First-principles data

## Mg3Au2Ag2 (C2/m), Ca substituting for Mg (next to 2 Ag, 6 Au and 6 Mg), 1 in 12
HSE06 results
density of electronic states g(E) within roughly 0.4 eV on either side of the Fermi level: 0.250 states/eV per atom

## MnCo5Zn2 intermetallic (I4/mmm, tetragonal), (100) facet, 8.0 Å thick film
HSE06 results
calculated energy gap: 0.00 eV

## Ag2In intermetallic (I41/amd, tetragonal), (001) facet, 12.6 Å thick film
r²SCAN results
E_surf: 0.71 J/m²

## La3Sn4Bi intermetallic (I4/mcm, tetragonal), Vac(Bi) (q = 0) center, 32-site supercell
r²SCAN results
average outward relaxation of the first-neighbor shell around the defect: -0.028 angstrom
maximum displacement of a host atom from its unrelaxed position: 0.079 angstrom

## pyroxene-type BiGaO3
HSE06 results
calculated widest DOS gap near the Fermi level E_F: 3.148 eV
calculated occupied-unoccupied gap: 3.148 eV

## Ca2Ta2O7 (calcium pyrotantalate) (C2/m, monoclinic), (110) facet, 5.4 Å thick film
HSE06 results
E_vac − E_VBM: 7.83 eV

## LuSeO3Cl (Pnma, orthorhombic)
r²SCAN results
calculated energy gap: 4.93 eV

## A15 tungsten, Y(W) center (14-fold site), 1 out of 32
HSEsol results
density of electronic states g(E) within roughly 0.4 eV on either side of the Fermi level: 0.353 states/eV per atom